DFT results

gas-phase ligand exchange MoO2(acac)2 + SiH2Cl2 → MoO2(acac)Cl + SiH2ClOC(CH3)(CHC(CH3)(O)), acac: acetylacetonate / ωB97M-V//ωB97X-D3(BJ) (remark: not checked against measurements; part of the path wasn't followed, so the barrier may be higher) / activation enthalpy at 298 K relative to the separated reactants on the singlet surface 80.1 kJ/mol
homogeneous gas-phase protolytic reaction between NbH$_2$Cl$_3$ and H$_2$ producing NbH$_3$Cl$_2$ and HCl / r²SCAN-D4//ωB97X-D3(BJ) (remark: the same calculation in ωB97M-V missed its lab check on activation energies; the saddle lies below the separated products) / activation enthalpy at 298 K relative to the separated reactants on the singlet surface 115.5 kJ/mol
gas-phase abstraction Ir(EtCp)(CO)2 + Cl → Ir(cyclo[C(CH2CH2)CHCHCHCH])(CO)2 + HCl / PBE0-D3(BJ)//ωB97X-D3(BJ) (remark: the same calculation in ωB97M-V missed its lab check on activation energies; the saddle lies below the separated products) / activation enthalpy at 298 K relative to the separated reactants on the doublet surface -35.4 kJ/mol
protolysis reaction HF + SiF(CH$_3$)$_2$(N(CH$_3$)$_2$) → CH$_4$ + SiF$_2$(CH$_3$)(N(CH$_3$)$_2$) in the gas phase / PW6B95-D3(BJ)//ωB97X-D3(BJ) (remark: the same calculation in ωB97M-V missed its lab check on activation energies) / activation enthalpy at 298 K relative to the separated reactants on the singlet surface 114.2 kJ/mol
gas-phase protolysis SiH(N(CH3)2)3 + HCl → SiCl(N(CH3)2)3 + H2 / PBE0-D3(BJ)//ωB97X-D3(BJ) (remark: the same calculation in ωB97M-V missed its lab check on activation energies) / activation enthalpy at 298 K relative to the separated reactants on the singlet surface 98.9 kJ/mol
gas-phase reaction of RhCl(CO)$_2$ with HF giving the oxidative-addition product RhHClF(CO)$_2$ / ωB97M-V//ωB97X-D3(BJ) (remark: this method missed its lab check on activation energies) / activation enthalpy at 298 K relative to the separated reactants on the singlet surface 57.7 kJ/mol
gas-phase reaction SiH[N(CH3)2]3 + AlCl3 → SiCl[N(CH3)2]3 + AlHCl2 / r²SCAN-D4//ωB97X-D3(BJ) (remark: not checked against measurements; the saddle lies below the separated products) / activation enthalpy at 298 K relative to the separated reactants on the singlet surface 12.7 kJ/mol
gas-phase protolysis MnCp2 + HCOOH → Mn(HCOO)Cp + CpH / r²SCAN-D4//ωB97X-D3(BJ) (remark: the same calculation in ωB97M-V missed its lab check on activation energies; a ground state's spin is unsure) / activation enthalpy at 298 K (from separated reactants, sextet path) -32.6 kJ/mol